DFT results

monoclinic WZrN2 [No. 12] was studied in r2SCAN, where its formation energy per atom equals -1.18 eV/atom.

monoclinic IrZnCa2O6 [No. 14] was studied in r2SCAN, where its volume per atom equals 11.5 A^3/atom.

Al2Zr3P8O24F10 [P-1] was studied in r2SCAN+rVV10, where its shear modulus G equals 22 GPa and its elastic modulus (E) equals 50 GPa.

Th2Fe3Si4 [Cmcm] was studied in r2SCAN, where its net spin moment equals 0.00 Bohr magnetons per atom.

tetragonal Zn3Pd4Co [No. 139] (double counting: fixed, bands: r2scan, kelvin: 600) was studied in r2SCAN+DMFT at 600 K with a fixed double counting, where its magnetic-ion PDOS normalized to the total DOS at the poorer DMFT gap edge (0 when the gap is absent or determined by a wide band) equals 0.00 %.

Within r2SCAN, orthorhombic Cr3CuSe5 [No. 33] (remark: the magnetic order is undecided) is found to have a net spin moment of 1.00 Bohr magnetons per atom.

triclinic Be12Sb4O21 [No. 1] was studied in r2SCAN, where its crystal density equals 4.52 g cm⁻³, its E_compound − E_competing phases equals -5 meV per atom and its cohesive energy per atom equals 5.54 eV/atom.

Within HSE06, trigonal MgZrB2O6 [No. 149] is found to have a theoretical band gap of 6.23 eV.

Ba2MnO4 [I4/mmm] was studied in r2SCAN+U, where its volume per atom equals 14.6 A^3/atom.

W4MnSi2 [P21] was studied in r2SCAN, where its crystal density equals 14.04 g cm⁻³, its E_compound − E_competing phases equals 83 meV per atom, its cohesive energy per atom equals 6.45 eV/atom and its DOS at E_F equals 0.37 per eV per atom.

tetragonal AgIr2Cr [No. 123] was studied in r2SCAN, where its net spin moment equals 0.22 Bohr magnetons per atom.

Within r2SCAN, Cs3PrN2 [Cmcm] (remark: 4f moments left out; the magnetic order is undecided) is found to have a net spin moment of 0.11 Bohr magnetons per atom.

rhombohedral CrMn3Se6 [No. 148] was studied in r2SCAN, where its shear modulus G equals 26 GPa and its elastic modulus (E) equals 67 GPa.

Within r2SCAN+U, MnAlB3O7 [C2/m] is found to have a theoretical minimum direct band gap of 3.98 eV.

trigonal MgCa2O3 [No. 164] was studied in r2SCAN, where its shear modulus G equals 83 GPa and its elastic modulus (E) equals 205 GPa.

Within r2SCAN, orthorhombic Ga3MoZr [No. 67] is found to have a net spin moment of 0.00 Bohr magnetons per atom.

Within r2SCAN, AlB [C2] is found to have a formation energy per atom of -0.02 eV/atom.

CaCu4O3 [Pmma] was studied in r2SCAN, where its theoretical band gap equals 0.00 eV.

TaNb3N6 [Pmc21] was studied in r2SCAN, where its crystal density equals 9.04 g cm⁻³, its E_compound − E_competing phases equals 37 meV per atom, its cohesive energy per atom equals 6.76 eV/atom and its DOS at E_F equals 0.26 per eV per atom.

NiGaO3 [Ibca] was studied in r2SCAN+U, where its formation energy per atom equals -1.51 eV/atom.

Within r2SCAN, In2TaO5 [I4/m] is found to have a theoretical minimum direct band gap of 1.32 eV.

triclinic VMnO3 [No. 2] was studied in r2SCAN+U, where its shear modulus G equals 68 GPa and its elastic modulus (E) equals 179 GPa.

Within r2SCAN+rVV10, triclinic RuCrO5 [No. 2] is found to have a formation energy per atom of -1.39 eV/atom.

Within r2SCAN+rVV10, monoclinic Ta2FeTe6 [No. 12] (NM calculation) is found to have a crystal density of 8.27 g cm⁻³, a cohesive energy per atom of 4.28 eV/atom and a DOS at E_F of 0.374 per eV per atom.